DFT results

Crystal & Case & Functional & Remark & Isotropic S-33 hyperfine coupling constant of the atom with the largest spin density, charge state +1 [MHz] \\
\hline
an O vacancy with added S near the interface of monoclinic HfO2(001) on amorphous SiO2 & 0.7 Å into the monoclinic HfO2 from interface 1 & HSE06 hybrid DFT & one site in one model; this method missed its lab check & 44.5 \\